First-principles data

r2SCAN+U predicts that Ag₇CrF₁₂ (R3̄) has a magnetic moment of 0.1 μB/atom.

r2SCAN+U+rVV10 gives (NH₄)₂MnCl₆ (I4/m) a magnetic moment of 0.0 μB/atom.

r2SCAN+U predicts that Ca₃Fe₆Sn₂O₁₆ (Pm) has a magnetic moment of 0.0 μB/atom.

r2SCAN gives Hf3Zr3CoAl2 (P-62m) a magnetic moment of 0.1 μB/atom.

r2SCAN gives Ba₄Au (I4₁/amd) a magnetic moment of 0.1 μB/atom.

r2SCAN gives YCo₆Ge₆ (Immm) a magnetic moment of 0.0 μB/atom.

r2SCAN gives URe₂ (Cmcm) a magnetic moment of 0.5 μB/atom.

r2SCAN+rVV10 predicts that Tl₂InNpS₄ (P2/m) has a magnetic moment of 0.0 μB/atom.

r2SCAN+rVV10 predicts that Na₃AmBr₆ (R3) has a magnetic moment of 0.6 μB/atom.

r2SCAN predicts that Ti6CrSb2 (P-62m) has a magnetic moment of 0.0 μB/atom.

r2SCAN+U+rVV10 predicts that V₃SeI₃Br₄ (P1) has a magnetic moment of 0.5 μB/atom.

r2SCAN+U gives LiFeF₆ (P4₂nm) a magnetic moment of 0.4 μB/atom.